We ran PBEsol on r2SCAN geometries on a Nb(Mo) center in molybdenum phosphide (MoP) in #187 (remark: not checked against measurements) and found that its Nb impurity formation energy, referenced to bulk Nb and bulk Mo is -0.56 eV.
When interstitial O at the C core of the basal 90° Shockley partial in SiC in P63mc (4H polytype, Burgers vector 1/3⟨1-100⟩, line along ⟨11-20⟩, glide plane (0001), core structure: glide set, with the single-period reconstruction, one defect per 12.3 Å of line) is calculated with HSE06 on r2SCAN geometries (remark: the same calculation in r2SCAN missed its lab check in Si; the core shifts or is rebuilt, so it depends on the defects' spacing), the defect–dislocation interaction energy at EF = Eg/2 above the VBM, attraction counted as positive, charge +1 at the core and 0 in bulk is 4.93 eV and the dislocation binding energy of the defect with charge 0, positive if attractive is 4.40 eV.
We ran transition-state theory on rev-vdW-DF2//r2SCAN+rVV10 on the ligand transfer F* + SiCl4 → Cl* + SiFCl3, which hands Cl to a top Li atom (originally bonded to 5 F) on LiF (100) surface (1.18 nm^2 surface supercell) (remark: r2SCAN+rVV10 missed its lab check on barriers; a higher saddle may lie on the way; a lower path may exist; the saddle covers only a later part of the step) and found that its log10 of the reaction rate per free site (s⁻¹) from the gas at 1 Torr and 150 °C is -7.9, its log10 of the reaction rate per free site (s⁻¹) from the gas at 1 Torr and 250 °C is -6.2, its log10 of the reaction rate per free site (s⁻¹) from the gas at 1 Torr and 350 °C is -4.9, its log10(k/s⁻¹) from the adsorbed state at 150 °C is 0.0, its log10(k/s⁻¹) from the adsorbed state at 250 °C is 2.3 and its log10(k/s⁻¹) from the adsorbed state at 350 °C is 3.8.
When gaseous SbPhCl2 (name: dichloro(phenyl)antimony) is calculated with binary-encounter-Bethe (BEB) theory on G0W0 levels//ωB97X-D3(BJ) (remark: not checked against measurements), the Maxwell-averaged electron ionisation rate coefficient ⟨σv⟩ at Te = 2 eV is 7.6e-16 m³/s, the Maxwell-averaged electron ionisation rate coefficient ⟨σv⟩ at Te = 3 eV is 6e-15 m³/s, the Maxwell-averaged electron ionisation rate coefficient ⟨σv⟩ at Te = 5 eV is 3.8e-14 m³/s and the Maxwell-averaged electron ionisation rate coefficient ⟨σv⟩ at Te = 10 eV is 1.9e-13 m³/s.
When Ti(i) migration in zincblende InP in #216 (path: the lowest for long-range travel, charge +4) is calculated with HSE06 hybrid DFT, the Em is 2.31 eV.
When an extra Ru atom in amorphous Y2O3 (charge +3, Fermi level at mid-gap, mean over cells' lowest sites) is calculated with r2SCAN+rVV10 on r2SCAN geometries (remark: not checked against measurements; a learned potential made the glass; the glass settled further in some cells), the E_sol (ref. bulk Ru) is 2.79 eV and the insertion energy relative to an isolated Ru atom is -3.88 eV.
When a Si atom (in a molecule with no bond to the surface; bonded to O and 3 C) of intact adsorbed SiMe3(OEt) on Si(100)(2×1) with 0.5 ML OH and 0.5 ML H paired on each dimer, with OH confined to one side of the row (adsorbed at a surface density of 0.85 × 10¹⁴ per cm²) is calculated with HSE06 ΔSCF on r2SCAN+rVV10 geometries (remark: not checked against measurements; the surface is metastable, as it has a lower form), the core-level Si 2p3/2 binding-energy shift (relative to Si bonded to O and 3 C in gaseous SiMe3(OEt)) is 0.00 eV.
When the Li(Ga)-Mn(Ga) complex in wurtzite GaN (charge -1, Cs symmetry, local vibrational mode: the 7th highest of 7, in a phonon gap) is calculated with r2SCAN meta-GGA (remark: its lab check passed, but had no case like this), the harmonic wavenumber ν̃ is 392 1/cm and the harmonic frequency with ⁶Li replacing ⁷Li at the defect's Li site is 418 1/cm.
When the Mg(Hf)-Sr(Hf) complex in ordered Hf0.5Zr0.5O2 in #7 (polar orthorhombic phase, Hf and Zr in alternate (001) planes, charge -1, spin 1/2, about C1 symmetry, nucleus: Mg with 7 O at 1.92 to 2.31 Å, part of the defect, 2.13 Å from the atom with the most spin) is calculated with HSE06 hybrid DFT (remark: this charge is never the stable one), the ²⁵Mg nuclear quadrupole coupling constant is -9.55 MHz, the EFG asymmetry parameter η is 0.78, the Voronoi spin population of the atom is -0.004 electrons, the atomic s spin population ρs (PAW sphere) is -0.001 electrons and the atomic p spin population ρp (PAW sphere) is -0.001 electrons.
When a Ga atom (bonded to 4 O; 3.73 Å from the defect) at an O vacancy holding one H (charge -1; as H on metal; the missing O was bonded to 3 In and 1 Zn; nearest metals Zn at 1.7 Å, In at 1.9 Å, In at 2.0 Å, In at 2.4 Å and Ga at 3.7 Å) in amorphous In-Ga-Zn-O (In:Ga:Zn = 2:1:1) is calculated with r2SCAN meta-GGA (remark: not checked against measurements; a learned potential made the glass; it may ionize in a larger cell; metals trap two of the electrons, and in HSE06 such forms are almost never as stable as charge +1; without the cell's charged background, about 0.2 eV higher per unit of positive charge; with the core hole its sign may differ), the Ga 1s binding energy shift in the initial-state approximation, relative to the Ga mean in the pristine film is -0.51 eV and the initial-state ΔBE(Ga 1s) vs. the same atom without the defect is -0.12 eV.
We ran r2SCAN meta-GGA on an In atom (bonded to 5 O; 2.61 Å from the defect) at interstitial H (charge -1; as a hydroxyl; nearest metals In at 2.6 Å, In at 2.6 Å, In at 2.7 Å, In at 2.8 Å and In at 3.1 Å) in amorphous In-Ga-Zn-O (In:Ga:Zn = 10:1:1) (remark: not checked against measurements; a learned potential made the glass; it may ionize in a larger cell; metals trap two of the electrons, and in HSE06 such forms are almost never as stable as charge +1; without the cell's charged background, about 0.2 eV higher per unit of positive charge; with the core hole its sign may differ) and found that its In 1s binding energy shift in the initial-state approximation, relative to the In mean in the pristine film is 0.12 eV and its initial-state ΔBE(In 1s) vs. the same atom without the defect is 0.03 eV.
When Er-substituted polar orthorhombic HfO2 with Er on 6.25% of cation sites and 1.56% of the O sites vacant to compensate it (biaxially strained (0%) (001) film, single Hf30Er2O63 SQS, coherent polarization reversal through the tetragonal structure) is calculated with DFT (PBEsol) (remark: not checked against measurements; the tetragonal structure is no minimum here, so the path may pass by others), the energy barrier for polarization reversal is 66.0 meV per formula unit, the energy difference between the reversed and initial states at fixed dopant positions is 14.4 meV per formula unit and the Ps = ΔP/2 along the c axis is 49.7 μC cm⁻².